Within PET-OMAD-S (machine-learned potential), InGaAlAs₃ (Imm2, no. 44) is found to have an average volume per atom of 24.5 Å3/atom.

MgZnCd₃O₅ (Cm, no. 8) was studied in PBE+D3 (remark: doubtful: it includes the strain energy of another functional's geometry), where its excess enthalpy over a mechanical mixture of Cm MgZn₄O₅ and Cm MgCd₄O₅ equals 8.458 meV/atom.

Within PBE, a substitutional Al impurity at the Si site (Al(Si)) (site 2 of 5) in Ge₇Si₅ (P3m1, no. 156) (1 in 15) is found to have a lattice parameter along the a axis of 3.998 Å, a c of 19.51 Å, a mean dopant-site bond length (CN = 4) of 2.477 Å and a change in cell volume per atom of 0.587 %.

A neutral In vacancy (V(In)) in tetragonal AISe (32-atom cell, from the pure elements) was studied in SevenNet-l3i5 (machine-learned potential), where its formation enthalpy equals 3.34 eV.

A substitutional Sn impurity at the Ti site (Sn(Ti)) in osbornite (titanium(III) nitride) (1 in 16) was studied in PBE, where its lattice parameter along the a axis equals 4.281 Å, its mean dopant-site bond length (CN = 6) equals 2.165 Å and its change in cell volume per atom equals 2.415 %.

monoclinic aluminum orthoniobate was studied in PBEsol, where its theoretical widest gap in the density of states around EF equals 3.554 eV and its theoretical energy separation between the highest filled and lowest empty states equals 3.554 eV.

The (010) surface of Na2MnCl4 (Pbam) (17.6 Å film) was studied in r2SCAN, where its ionization potential (IP) equals 5.71 eV.

The (101) facet of dicobalt boride (I4/mcm, no. 140) (6.4 Å film) was studied in PBEsol, where its surface energy per unit area equals 3.13 J/m2.

MgZnSc₄S₈ (F-43m, no. 216) was studied in r2SCAN, where its theoretical density equals 2.948 g/cm³, its mean nearest-neighbor separation equals 2.449 Å, its lattice parameter along the a axis equals 10.58 Å, its Mg–neighbour distance averaged over the 4 closest atoms equals 2.427 Å and its Zn–neighbour distance averaged over the 4 closest atoms equals 2.375 Å.

The (11-20) facet of Al₂PSb (R3m, no. 160) (8.2 Å film) was studied in HSE06, where its theoretical minimum vertical band gap equals 1.842 eV.

Within PBE, neutral Si on the Sn site (Si(Sn)) (8-fold site) in Sn₂GeSiO₈ (I-4, no. 82) (24-atom cell, from the pure elements) (remark: doubtful) is found to have a formation enthalpy of -0.38 eV.

A slab model of the (001) surface of lithium nitride hydride (about 10 Å thick) was studied in WC, where its theoretical bandgap energy equals 1.00 eV.

The (110) facet of NaCl-type strontium monoselenide (13.2 Å film) was studied in PBEsol+D3(BJ), where its ionization potential (IP) equals 4.12 eV.

Within PBEsol, the (110) facet of cubic aluminum monophosphide (9.7 Å film) is found to have an electron affinity χ of 4.81 eV.

A substitutional C impurity at the P site (C(P)) (site 4 of 5) in B₆P₅As (Cm, no. 8) (1 in 15) was studied in PBEsol, where its theoretical widest gap in the density of states around EF equals 0.976 eV and its theoretical energy separation between the highest filled and lowest empty states equals 0.000 eV.

The (100) facet of VWN₂ (Imm2, no. 44) (4.2 Å film) was studied in r2SCAN (remark: doubtful: it includes the strain energy of another functional's geometry), where its surface energy per unit area equals 3.10 J/m2.

Within PET-OMAD-S (machine-learned potential), Zr₃TaC₄ (Pm-3m, no. 221) is found to have a Voigt–Reuss–Hill shear modulus of 159.4 GPa, an E_Hill of 390.2 GPa, an excess enthalpy over a mechanical mixture of Fm-3m ZrC and Fm-3m TaC of -37.04 meV/atom, a VRH Poisson's ratio of 0.224, an aggregate compressional wave velocity VP of 7.230 km/s and a transverse acoustic velocity vT in polycrystalline form of 4.312 km/s.

The (11-20) facet of InGaSbAs (R3m, no. 160) (8.6 Å film) was studied in SevenNet-0 (machine-learned potential), where its surface energy per unit area equals 0.38 J/m2.

Within MACE-MPA-0 (machine-learned potential), a substitutional Ni impurity at the Ir site (Ni(Ir)) in IrAl₃ (Pm-3m, no. 221) (1 in 8) is found to have a substitutional energy of 0.91 eV.

Within PBEsol, the (0001) facet of dirhodium trioxide (R-3c, no. 167) (9.3 Å film) (remark: doubtful: it includes the strain energy of another functional's geometry) is found to have a surface energy per unit area of 1.50 J/m2.

A slab model of the (100) surface of TiNbO₄ (about 10 Å thick ({110} on the underlying tetragonal axes), with Se for the outermost O) was studied in PBEsol, where its magnetic moment equals 0.07 μB/atom.

Within r2SCAN, the (010) facet of GeSiO₄ (P2₁/c, no. 14) (8.7 Å film) is found to have an electron affinity χ of 5.03 eV.

Within PBE, the (100) surface of NbAs2 (C2/m) (8.2 Å film) is found to have a surface energy per unit area of 1.38 J/m2.

Within PBEsol, a substitutional F impurity at the O site (F(O)) (site 1 of 4) in zirconium titanate (C2/m, no. 12) (1 in 24) (remark: doubtful) is found to have a total spin moment ms of the cell of 0.067 μ_B and a maximum atom-resolved spin moment of 0.019 μ_B.